DFT results

## gaseous Al(NH2)(NMe2)2
PBE0-D3(BJ) results
shortest Al-N distance (centre to ligand): 1.772 Å
longest Al-N distance (centre to ligand): 1.776 Å
intrinsic atomic orbital charge on the central Al: 1.23 e
Bader charge on the central Al: 2.44 e